Computed values

Calculations on a neutral vacancy on the Ca sublattice (VCa) in Ca2IrCuN (#123) (30 atoms per supercell, pure elements as reference) with HSE06 (remark: doubtful: it includes the strain energy of another functional's geometry) yield a formation energy of 2.75 eV.
Calculations on a neutral Y vacancy in YB2C2 (P4/mbm) (40-atom cell) with PBEsol yield a density of states within about 0.4 eV of the Fermi level of 0.127 states/eV per atom.
Calculations on a neutral vacancy on the Cu sublattice (VCu) in PtCu2Al (#123) (32 atoms per supercell) with PBEsol yield a density of states within about 0.4 eV of the Fermi level of 0.355 states/eV per atom.
With PBEsol, we obtain for Ba12Al2Zn (#87) an elastic constant C33 of 29.86 GPa, an elastic constant C44 of 11.01 GPa, a highest zone-centre vibration of the computed cell of 181.4 cm⁻¹, an energy of mixing from Ba4Al and Ba4Zn in the I4/m structure of -0.857 meV/atom, a Poisson's ratio (Hill average) of 0.219 and a longitudinal speed of sound in a polycrystal of 2.346 km/s.
With AM05, we obtain for Mg5Bi (#189) (remark: doubtful) a density of states within about 0.2 eV of the Fermi level of 0.511 states/eV per atom.
Calculations on a neutral vacancy on the Pt sublattice (VPt) in RhPtPdSn (#47) (32 atoms per supercell) with r2SCAN+SOC yield a density of states within about 0.4 eV of the Fermi level of 0.750 states/eV per atom.
With LDA, we obtain for a (001)-oriented film of Ni4Au2Sn7 (thickness ≈ 8 Å, indices referred to the ordered cell) a density of states within about 0.2 eV of the Fermi level of 0.637 states/eV per atom.
With LDA, we obtain for a (0001) film of Mg2CuAl (about 13 Å thick (on the ordered crystal's own axes), with Cd for the outermost Mg) (remark: doubtful: the cell isn't fully relaxed) a density of states within about 0.2 eV of the Fermi level of 0.344 states/eV per atom.